Computed values

At the r²SCAN level, Ti3Fe4Al in P4/mmm shows an imaginary part of the dielectric constant due to interband transitions at 0.5 eV of 15, an imaginary part of the dielectric constant due to interband transitions at 0.75 eV of 13, an imaginary part of the dielectric constant due to interband transitions at 1 eV of 7.4, an imaginary part of the dielectric constant due to interband transitions at 1.25 eV of 15, an imaginary part of the dielectric constant due to interband transitions at 1.5 eV of 24 and an imaginary part of the dielectric constant due to interband transitions at 2 eV of 29.

At the r²SCAN level, cubic Mg3Ir2Si in Fd-3m, no. 227 shows a real dielectric function ε_1(633 nm) of 7.2 and an optical dielectric constant (imaginary part, 633 nm) of 21.

At the r²SCAN level, BaCoRuAs2 in I-4m2 shows a main component V_zz of the EFG tensor at Ba of -10.2 ×10²¹ V/m², a Ba quadrupolar asymmetry parameter η_Q of 0.00, a modulus of the barium nuclear quadrupole coupling e²Qq/h of 58.2 MHz, a highest Ba NQR frequency of 29.1 MHz, a main component V_zz of the EFG tensor at Co of -1.19 ×10²¹ V/m² and a Co quadrupolar asymmetry parameter η_Q of 0.00.

According to r²SCAN, Er2Fe2Si2C in C2/m has a rigidity modulus of 81.6 GPa, an elastic modulus (E) of 197 GPa, a negative ratio of transverse to axial strain of 0.21, a ρ of 8.04 g/cc, a bulk modulus of 112 GPa and a universal anisotropy index A^U of 0.42.

At the r²SCAN level, tetragonal MgVZn6 in P4/mmm, no. 123 shows a logarithmic volume derivative of the magnetic moment of 1.09 and a bulk modulus of 86.0 GPa.

At the r²SCAN+rVV10 level, triclinic C14H11LiO4 in P-1, no. 2 shows an electron DOS effective mass of 2.6 mₑ, a conduction-band effective DOS at 300 K of 1.1e+20 cm⁻³, a splitting between the lowest and second-lowest conduction bands of 0.02 eV, a hole effective mass m_h* of 3.5 mₑ, a hole density-of-states effective mass of 7.1 mₑ and a 300 K effective density of valence-band states N_V of 4.7e+20 cm⁻³.

At the r²SCAN level, SrCaGaAl in Amm2 shows a CIE L* of 74, a CIELAB a* of -3, a CIELAB yellow-blue coordinate b* of 5 and a metric chroma C*_ab of 6.

At the r²SCAN+U level, monoclinic Ca4Fe3CrO10 in P21/c, no. 14 shows a net magnetization of 0.0 μB/atom.

At the r²SCAN+rVV10 level, tetragonal Ca4YSe5 in I4/m, no. 87 shows a main component V_zz of the EFG tensor at Ca of 0.35 ×10²¹ V/m², a Ca quadrupolar asymmetry parameter η_Q of 0.67, a modulus of the calcium nuclear quadrupole coupling e²Qq/h of 0.342 MHz, a highest Ca NQR frequency of 0.070 MHz, a main component V_zz of the EFG tensor at Y of 2.08 ×10²¹ V/m² and an Y quadrupolar asymmetry parameter η_Q of 0.00.

According to r²SCAN, Sr3AgSn3 in C2/m has a volume per atom of 32 A^3/atom.

According to r²SCAN, TiFeB3 in Cmcm has a volume per atom of 8 A^3/atom.

According to r²SCAN, Sc4GeTeSe2 in P2/m has a Sc-3d N(E_F) per eV per Sc atom of 0.69, a Ge-4s N(E_F) per eV per Ge atom of 0.003, a Ge-4p N(E_F) per eV per Ge atom of 0.082, a Te-5s N(E_F) per eV per Te atom of 0.003, a Te-5p N(E_F) per eV per Te atom of 0.062 and a Se-4p N(E_F) per eV per Se atom of 0.053.

At the r²SCAN level, monoclinic Ca2Au2Al3 in C2/m, no. 12 shows a real dielectric function ε_1(633 nm) of -7.0 and an optical dielectric constant (imaginary part, 633 nm) of 18.

At the r²SCAN+rVV10 level, triclinic C6H22BiCl6N3O in P-1, no. 2 shows a mean Bader basin volume V_Bader of N of 11.8 Å3, a mean Bader basin volume V_Bader of H of 4.6 Å3, a mean Bader basin volume V_Bader of Bi of 19.9 Å3, a mean Bader basin volume V_Bader of C of 8.1 Å3, a mean Bader basin volume V_Bader of O of 20.7 Å3 and a mean Bader basin volume V_Bader of Cl of 32.5 Å3.

According to r²SCAN, LiBaGdS3 in C2/m has a formation energy from the elements of -2.2 eV per atom.

According to r²SCAN+rVV10, monoclinic CsTcHCl6 in Cm, no. 8 has a main component V_zz of the EFG tensor at Cs of 2.35 ×10²¹ V/m², a Cs quadrupolar asymmetry parameter η_Q of 0.26, a modulus of the cesium nuclear quadrupole coupling e²Qq/h of 0.195 MHz, a highest Cs NQR frequency of 0.042 MHz, a main component V_zz of the EFG tensor at Tc of 9.88 ×10²¹ V/m² and a Tc quadrupolar asymmetry parameter η_Q of 0.03.